At the DFT-r2SCAN level, PtAl2 (Fm-3m) (fluorite-type structure, in uniaxial strain normal to (110), lateral lattice held) shows a length of the most stretched Pt–Al bond at 0% tensile strain of 2.554 Å, a length of the most stretched Pt–Al bond at 1.2% tensile strain of 2.569 Å, a length of the most stretched Pt–Al bond at 3% tensile strain of 2.593 Å, a length of the most stretched Pt–Al bond at 6% tensile strain of 2.635 Å, a length of the most stretched Pt–Al bond at 9% tensile strain of 2.682 Å and a length of the most stretched Pt–Al bond at 12% tensile strain of 2.732 Å.